Calculated properties

Crystal & Case & Method & Electron affinity [eV] \\
\hline
hexagonal H$_{2}$CdO$_{2}$ & nanosheet, 3L & LDA & 2.5 \\